DFT results

C15H13Br4NO4 in P-1 was studied in r2SCAN+rVV10, where its V$_{zz}$ at the N nucleus equals -9.83 ×10²¹ V/m², its asymmetry parameter of the electric field gradient at N equals 0.19, its unsigned quadrupole coupling constant (QCC) of N equals 4.86 MHz and its highest NQR transition frequency for N equals 3.87 MHz.
GdPd$_2$Ge$_2$ in I4/mmm, No. 139 was studied in DFT (r2SCAN), where its bare conduction-electron plasma energy E$_p$ equals 4.85 eV, its unscreened plasma energy (minimum over polarisation directions) equals 3.89 eV, its lowest plasmon frequency equals 15.42 eV, its −Re(ε)/Im(ε) at a wavelength of 633 nm equals 0.41, its solar energy absorption of an opaque layer equals 42 % and its T$_{vis}$ of a 10 nm film equals 44 %.
Within r2SCAN+U, Sr$_3$CoMn$_2$O$_9$ in C2/m, No. 12 is found to have a spectral extent of optical hyperbolicity of 0.00 eV and a mean ε2 over 800–2500 nm (interband only, no Drude term) of 1.5.
Within r2SCAN+rVV10, RbKAs2S4 in C2 is found to have a mean atoms-in-molecules (AIM) charge on Rb of 0.82 e, a mean atoms-in-molecules (AIM) charge on K of 0.84 e, a mean atoms-in-molecules (AIM) charge on As of 0.85 e and a mean atoms-in-molecules (AIM) charge on S of -0.84 e.
Ti$_2$MnPt$_2$CuGa$_2$ in P-4m2, No. 115 was studied in DFT (r2SCAN), where its DOS at the Fermi level equals 0.47 per eV per atom.
Within r2SCAN+rVV10, C$_{16}$H$_{16}$N$_2$O$_2$ in P-1, No. 2 is found to have an occupation n_2p per C atom of 2.8, a normalized first moment of the occupied C 2p projected density of states about the VBM of -4.80 eV, an occupation n_1s per H atom of 0.7, a normalized first moment of the occupied H 1s projected density of states about the VBM of -5.67 eV, an occupation n_2p per O atom of 4.7 and a normalized first moment of the occupied O 2p projected density of states about the VBM of -3.60 eV.
MgHgSi$_2$As$_4$ in I-4, No. 82 was studied in r2SCAN shifted to the HSE06 gap, where its static refractive index n(0) equals 3.29, its ε$_∞$ equals 10.8, its index of refraction at 589 nm equals 4.05, its static electronic birefringence equals 0.061, its Δn(589 nm) equals 0.068 and its E$_{onset}$ (direct absorption, α = 1/μm) equals 1.66 eV.
La$_3$MgAlSe$_7$ in P6$_3$, No. 173 was studied in r2SCAN+rVV10, where its B$_0$ equals 53 GPa.